DFT results

Compound  Method  Remark  Result
rhombohedral MoB2(10-14) on top of hexagonal WC(10-11)  r2SCAN+rVV10  -  work of separation 4.92 J/m²; shortest distance across 2.18 Å; contact potential 0.703 eV
tetragonal MgAs4(101) on top of hexagonal ZnO(11-20), coincidence cell 2  r2SCAN+rVV10  -  work of separation 1.04 J/m²; shortest distance across 1.90 Å; interface dipole -0.425 eV
orthorhombic TaNi3(001) on top of cubic Au(110), coincidence cell 4  r2SCAN+rVV10  -  work of separation 3.55 J/m²; shortest distance across 2.47 Å; contact potential -0.104 eV
cubic Ta(110) on top of orthorhombic BaPdS2(110)  r2SCAN+rVV10  this method failed a lab check: work of separation  work of separation 2.84 J/m²